Simulation summary

SrSnF4 in P4/nmm, no. 129
functional: r2SCAN and r2SCAN+rVV10
static ε_r: 22

InSnMoO6 in P42nm
functional: r2SCAN+U
first-neighbor distance r(Mo–O): 1.93 Å
first-neighbor distance r(Sn–O): 2.03 Å
first-neighbor distance r(In–O): 2.11 Å

AgNO2 in Imm2
functional: r2SCAN+rVV10
remark: without LO-TO splitting
highest Γ-point phonon frequency: 1317 cm^-1

Sr6YGa(BO3)6 in R-3, no. 148
functional: DFT (r2SCAN)
phonon contribution to the Helmholtz free energy (T = 50 K): 88 meV/atom
phonon contribution to the Helmholtz free energy (T = 100 K): 86 meV/atom
phonon contribution to the Helmholtz free energy (T = 200 K): 77 meV/atom
phonon contribution to the Helmholtz free energy (T = 298 K): 61 meV/atom
phonon contribution to the Helmholtz free energy (T = 600 K): -19 meV/atom
phonon contribution to the Helmholtz free energy (T = 1000 K): -178 meV/atom

CaSc2HfS6 in R3, no. 146
functional: DFT (r2SCAN)
Raman shift Δν̃ of the most intense peak: 112 cm^-1
Raman peak area percent (strongest line): 18
scattering efficiency of the strongest Raman line: 670 ×10⁻⁹ per cm per sr
Raman efficiency (total): 3700 ×10⁻⁹ per cm per sr
Tr(ε_∞)/3: 6.80

half-Heusler ScNiBi, 600 K
functional: DFT (r2SCAN)
median phonon mean free path for heat conduction: 32 nm
median velocity of the phonons responsible for heat conduction: 2.3 km s⁻¹
median lifetime of heat-carrying phonons: 13 ps

Ga5P3Se3 in Pmm2
functional: DFT (r2SCAN)
remark: signs depend on the cell's orientation
electronic part of the linear electro-optic coefficient r51: 2.62 pm/V
electronic part of the linear electro-optic coefficient r13: 2.61 pm/V
electronic part of the linear electro-optic coefficient r42: -2.59 pm/V
electronic part of the linear electro-optic coefficient r23: -2.58 pm/V
electronic part of the linear electro-optic coefficient r33: 0.60 pm/V

Cs2Pd3S4 in Fmmm, no. 69
functional: r2SCAN and r2SCAN+rVV10
high-frequency dielectric constant ε_∞: 6.04
ε_ionic: 2.60
refraction index: 2.46
optical anisotropy Δn: 0.535
below-gap reflectance: 0.178
electronic polarizability: 34.9 Å³ per formula unit

YRhAl in Pnma, no. 62
functional: DFT (r2SCAN)
plasma energy ħω_p: 3.7 eV
⟨v_F²⟩^(1/2): 0.41 ×10⁶ m/s
ω_log: 13 meV
λ-weighted rms phonon frequency √⟨ω²⟩: 17 meV
electron-phonon coupling constant λ times mean square phonon energy: 160 meV²
phonon energy at 50% of the integrated e-ph coupling strength λ: 13 meV

LaIr2GeSi in I4mm, no. 107
functional: DFT (r2SCAN)
a-axis resistivity at 300 K: 29 μΩ-cm
resistivity parallel to c at 300 K: 9.5 μΩ-cm

AgMgRhF6 in P-31c, no. 163
functional: DFT (r2SCAN)
root-mean-square displacement of fluorine along the c axis at 298 K: 0.145 Å
F RMS displacement ⊥ c at 298 K: 0.123 Å

ZnSe2O5 in Pbcn, no. 60, 600 K
functional: DFT (r2SCAN)
lattice thermal conductivity (κ_l) along [100]: 1.4 W/m-K
b-direction phonon thermal conductivity k_ph: 1.2 W/m-K
c-axis lattice thermal conductivity: 1.3 W/m-K

SrTiTeO6 in P312
functional: DFT (r2SCAN)
volume per atom: 14 Å³/atom

AgSc5S8 in F-43m, no. 216
functional: DFT (r2SCAN)
Raman shift Δν̃ of the most intense peak: 374 cm^-1
Raman peak area percent (strongest line): 28
scattering efficiency of the strongest Raman line: 1200 ×10⁻⁹ per cm per sr
Raman efficiency (total): 4400 ×10⁻⁹ per cm per sr
Tr(ε_∞)/3: 6.62

Sb2Te5 in C2/m, no. 12
functional: hybrid DFT (HSE06)
high-frequency dielectric constant ε_∞: 15.1
refraction index: 3.88
optical anisotropy Δn: 1.635
below-gap reflectance: 0.349
electronic polarizability: 54.0 Å³ per formula unit

In7GaP8 in F-43m
functional: r2SCAN+rVV10
average linear TEC at T = 1000 K: 5.5 ppm/K
average linear TEC at T = 1300 K: 5.6 ppm/K